oxygen vacancy in amorphous InGaZnO4 (cooling rate 270 K/ps) (independent structural model 8 with 168 atoms) was studied in HSE06 (relaxed in HSE06) + transition-state theory with r2SCAN prefactors (remark: a learned potential made the glass; not checked against measurements; corrected for the glass's own relaxation), where its log10 of the defect diffusion coefficient in cm²/s for charge state +2 at 100 °C equals -19.3, its log10 of the defect diffusion coefficient in cm²/s for charge state +2 at 200 °C equals -15.6, its log10 of the defect diffusion coefficient in cm²/s for charge state +2 at 300 °C equals -13.2 and its log10 of the defect diffusion coefficient in cm²/s for charge state +2 at 400 °C equals -11.5.

V_O in a-In-Ga-O (In:Ga = 1:5) (independent structural model 7 with 180 atoms) was studied in DD-PBE0 + transition-state theory with r2SCAN prefactors (remark: a learned potential made the glass; not checked against measurements), where its log₁₀(D / cm² s⁻¹) at 100 °C for E_F = E_CBM, including trapping at q = 0 equals -31.1, its log₁₀(D / cm² s⁻¹) at 200 °C for E_F = E_CBM, including trapping at q = 0 equals -24.6, its log₁₀(D / cm² s⁻¹) at 300 °C for E_F = E_CBM, including trapping at q = 0 equals -20.4 and its log₁₀(D / cm² s⁻¹) at 400 °C for E_F = E_CBM, including trapping at q = 0 equals -17.5.

Within HSE06 + transition-state theory with r2SCAN prefactors, H_i in amorphous Ga2O3 (independent structural model 2 with 180 atoms) (remark: a learned potential made the glass; the activation energy is too high, to judge by measurements) is found to have a log₁₀(D / cm² s⁻¹) at 100 °C for E_F = E_CBM, including trapping at q = -1 of -22.3, a log₁₀(D / cm² s⁻¹) at 200 °C for E_F = E_CBM, including trapping at q = -1 of -17.8, a log₁₀(D / cm² s⁻¹) at 300 °C for E_F = E_CBM, including trapping at q = -1 of -14.9 and a log₁₀(D / cm² s⁻¹) at 400 °C for E_F = E_CBM, including trapping at q = -1 of -12.8.

an O vacancy in amorphous In-Ga-Zn oxide (In:Ga:Zn = 1:3:2) (168-atom sample no. 7) was studied in HSE06 (relaxed in HSE06) + transition-state theory with r2SCAN prefactors (remark: a learned potential made the glass; not checked against measurements; the highest saddle's energy is only estimated), where its log₁₀(D / cm² s⁻¹) at 100 °C for E_F = E_CBM, including trapping at q = 0 equals -32.9, its log₁₀(D / cm² s⁻¹) at 200 °C for E_F = E_CBM, including trapping at q = 0 equals -26.0, its log₁₀(D / cm² s⁻¹) at 300 °C for E_F = E_CBM, including trapping at q = 0 equals -21.5 and its log₁₀(D / cm² s⁻¹) at 400 °C for E_F = E_CBM, including trapping at q = 0 equals -18.4.